First-principles data

crystal	symmetry	method	remark	net magnetic moment [μB/atom]
Cu7O8	#2	r2SCAN+rVV10	-	0.07
Ti2PTe2	#164	rev-vdW-DF2	-	0.00
3R-ZrCl2	R3m	r2SCAN+rVV10	-	0.00
Li7Pr2C	#129	r2SCAN+rVV10	4f moments left out	0.00
MnRuCl6	#148	r2SCAN+U	-	0.00
YbCrTeO6	#113	r2SCAN+U	-	0.00
barium manganate(VI) (BaMnO4)	#141	GGA-PBE	-	0.17
NiBe2B3	#11	r2SCAN meta-GGA	-	0.00
RbPt2Br5	#15	r2SCAN+rVV10	-	0.00
cinnabar mercury(II) telluride	-	r2SCAN+D4	-	0.00
MoPt2-type VNi2	-	r2SCAN meta-GGA	-	0.00
Mn2Ge3O8	#166	HSE06 hybrid DFT	-	0.00
ordered PdI1.5Cl0.5	#7	rev-vdW-DF2	-	0.00
Mn2V3O8	#186	r2SCAN+U	-	1.00
Th2TeI2	#166	optB86b-vdW	-	0.00
Sc3Pt4Al4	Immm	GGA-PBE	-	0.00
Ta11Mo2Ni6	#65	r2SCAN meta-GGA	-	0.00
SrGdBi	#139	r2SCAN+rVV10	-	2.75
Ba7Gd2O10	#166	r2SCAN meta-GGA	-	0.00
CaNiO3	R-3c	r2SCAN meta-GGA	-	0.00
ordered K1.5Na0.5O	#132	HSE06 hybrid DFT	-	0.00
Pr2PdTiO6	P21/c	r2SCAN meta-GGA	4f moments left out	0.00
Rb17Gd5O16	P21/m	r2SCAN meta-GGA	the magnetic order is undecided	0.00
EuB2O3F2	P321	r2SCAN+rVV10	-	0.88